DFT results

Within GFN1-xTB (tight binding), Al4NAs3 (Amm2) (+1% biaxial strain in the (001) plane) (remark: doubtful: it relaxed to a cell whose proportions differ from the given one's by over 8%) is found to have a strain-induced change in total energy of 0.951 meV per atom and an avg. in-plane stress (+ = tension) of 0.830 GPa. Within DFT (r2SCAN), Ga5 In1 Sb6 (#156) (biaxial ε_∥ = -3%, (10-10) plane) is found to have a strain-induced change in total energy of 19.43 meV per atom and an avg. in-plane stress (+ = tension) of -3.595 GPa. Within Tersoff (force field), beryllium oxide (#87) (biaxial ε_∥ = +4.5%, (001) plane) is found to have a strain-induced change in total energy of 38.26 meV per atom and an avg. in-plane stress (+ = tension) of 13.50 GPa. Ag2 Au1 Rb1 S2 (#12) (biaxial ε_∥ = -0.8%, (010) plane) was studied in DFT (PBEsol), where its strain-induced change in total energy equals 0.272 meV per atom and its avg. in-plane stress (+ = tension) equals -0.193 GPa. Cu2 O2 Sr1 (#141) (biaxial ε_∥ = +0.5%, (001) plane) was studied in PET-OMAD-S (machine-learned potential), where its strain-induced change in total energy equals 0.185 meV per atom and its avg. in-plane stress (+ = tension) equals 0.413 GPa. Within DFT (PBEsol), K2RbBiF6 (R3) (+2% biaxial strain in the (11-20) plane) is found to have a strain-induced change in total energy of 1.647 meV per atom and an avg. in-plane stress (+ = tension) of 0.623 GPa. Within DFT (PBEsol), ordered CaS₀.₅Se₀.₅ (#166) (biaxial ε_∥ = +0.75%, (0001) plane) is found to have a strain-induced change in total energy of 0.785 meV per atom and an avg. in-plane stress (+ = tension) of 0.775 GPa. Within DFT (PBEsol), half-Heusler TiPtGe (#216) (+0.75% strain applied along the [110] axis) is found to have a strain-induced change in total energy of 0.546 meV per atom and a uniaxial stress (tension positive) of 1.360 GPa. Within DFT (r2SCAN), β-mercury sulfide (#216) (biaxial ε_∥ = +3%, (001) plane) is found to have a strain-induced change in total energy of 5.148 meV per atom and an avg. in-plane stress (+ = tension) of 1.063 GPa. Within SevenNet-l3i5 (machine-learned potential), Cu1 Ge2 Pd1 Sc1 (#119) (biaxial ε_∥ = -3.6%, (001) plane) is found to have a strain-induced change in total energy of 17.51 meV per atom and an avg. in-plane stress (+ = tension) of -4.984 GPa. Within r2SCAN+D4, Ca3S2Te (P-3m1) (-1.5% biaxial strain in the (0001) plane) is found to have a strain-induced change in total energy of 3.965 meV per atom and an avg. in-plane stress (+ = tension) of -1.607 GPa. Bi1 Cd1 Li2 Mg1 Sb1 (#25) (under +5.4% shear between [001] and [100]) was studied in DFT (r2SCAN), where its strain-induced change in total energy equals 6.637 meV per atom and its σ_shear equals 1.543 GPa. Within MS1, geikielite (magnesium titanate) (-3% strain applied along the [0001] axis) is found to have a strain-induced change in total energy of 7.338 meV per atom and a uniaxial stress (tension positive) of -7.570 GPa. GaAl2P3 (Imm2) (+1% biaxial strain in the (001) plane) was studied in DFT (r2SCAN), where its strain-induced change in total energy equals 1.774 meV per atom and its avg. in-plane stress (+ = tension) equals 1.403 GPa. Within DFT (PBEsol), ordered Mg₀.₄Cd₀.₄Hg₀.₂Te (#44) (+1.6% biaxial strain parallel to (100), zero out-of-plane strain) is found to have a strain-induced change in total energy of 4.601 meV per atom and an avg. in-plane stress (+ = tension) of 1.316 GPa. Within DFT (PBEsol), sphalerite zinc telluride (under +4.5% shear between [001] and [110]) is found to have a strain-induced change in total energy of 5.705 meV per atom and a σ_shear of 1.452 GPa.